Calculated properties

| crystal | space group | system | theory | computed least direct gap [eV] | experiment |
|---|---|---|---|---|---|
| B1 BaO | - | geometry: r2SCAN | G0W0@PBE | 3.72 | smallest direct gap 3.98 eV (NaCl type, single crystal, 2 K, direct gap at X point) |
| ISbSe | Pnma, #62 | - | HSE06+D3 | 2.03 | - |